DFT results

crystal & space group & system & theory & remark & defect formation energy [eV] \\
\hline
tetragonal MgInGaTe$_4$ (magnesium indium gallium telluride) & #82 & $\mathrm{In_{Ga}}$[0] defect, vs. pure elements, 35 atoms/cell & DFT-PBEsol & - & 0.06 \\
tetragonal intermetallic Sr$_2$AgZn & #123 & $\mathrm{V_{Zn}}$[0] defect, vs. pure elements, 32 atoms/cell & hybrid DFT (HSE06) & doubtful: it includes the strain energy of another functional's geometry & 0.51 \\
Sc3Cu2Zn & P-3m1 & neutral Zn vacancy, 36-atom cell, from the pure elements & SevenNet-0 (machine-learned potential) & - & 1.13 \\
YbPtSb & F-43m & neutral Pt-on-Yb antisite, 24-atom cell, from the pure elements & DFT (r2SCAN) & doubtful & 3.53 \\
InGaAl4P6 & P3m1 & neutral In-on-P antisite (site 5 of 6), 36-atom cell, from the pure elements & MACE-MPA-0 (machine-learned potential) & - & 3.04 \\
Pd2Te3 & R-3m & neutral Te vacancy (6-fold site), 35-atom cell, Pd-rich & hybrid DFT (HSE06) & doubtful: it includes the strain energy of another functional's geometry & 0.72 \\
Ca2FeSbO6 & P21/c & neutral Sb-on-Fe antisite, 40-atom cell, from the pure elements & r2SCAN+rVV10 & not the ground state; doubtful: it includes the strain energy of another functional's geometry & 1.82 \\
orthorhombic Li$_5$NBr$_2$ & #71 & $\mathrm{N_{Br}}$[0] defect, vs. pure elements, 40 atoms/cell & hybrid DFT (HSE06) & doubtful: it includes the strain energy of another functional's geometry & 6.37 \\